[r2SCAN+rVV10] β-Si3N4(0001) with 6.0 F and 6.0 NH per nm² and adsorbed HF, undissociated, 0.67 molecules/nm²: net Bader charge of the adsorbate = -0.01 e, change in vacuum level on adsorption = 0.10 eV
[r2SCAN+rVV10] MoO2Cl2 adsorbed on a bare GaAs(110) slab, undissociated, 0.74 molecules/nm²: net Bader charge of the adsorbate = -0.52 e, change in vacuum level on adsorption = 0.39 eV
[rev-vdW-DF2] NH3 on Cp-precovered Rh(111) (1.9 Cp/nm²), cell cross-section 1.57 nm^2: net Bader charge of the adsorbate = 0.15 e, ΔΦ (after minus before adsorption) = -0.35 eV, top harmonic vibrational frequency of the adsorbed species = 3432 cm-1
[r2SCAN+rVV10] SiH4 adsorbed on a bare GaP(110) slab, undissociated, 0.80 molecules/nm²: net Bader charge of the adsorbate = 0.02 e, change in vacuum level on adsorption = -0.31 eV
[rev-vdW-DF2] H(ads) on Ir(111) predosed with B to 23.3 atoms per nm², cell cross-section 1.03 nm^2 (remark: the search may have missed a lower arrangement of the layer): net Bader charge of the adsorbate = -0.55 e, ΔΦ (after minus before adsorption) = 0.09 eV, top harmonic vibrational frequency of the adsorbed species = 2461 cm-1
[r2SCAN+rVV10] SiCl2 on a free-standing MoS2 monolayer, undissociated, 0.72 molecules/nm²: net Bader charge of the adsorbate = -0.01 e, change in vacuum level on adsorption = 0.35 eV
[r2SCAN+rVV10] 1,2,4-triazole adsorbed on amorphous HfO2 with 6.7 OH per nm², undissociated, 0.84 molecules/nm² (remark: one small patch, and a learned potential made the glass): net Bader charge of the adsorbate = 0.03 e, change in vacuum level on adsorption = -0.13 eV
[r2SCAN+rVV10] NH3 adsorbed on bare Ru(10-10), coverage 1.09 per nm², intact: net Bader charge of the adsorbate = 0.14 e, change in surface work function due to the adsorbate = -1.02 eV